First-principles data

gaseous BI, name: boron monoiodide | CCSD(T)//ωB97X-D3(BJ) | VIE: 9.41 eV | AIE: 9.26 eV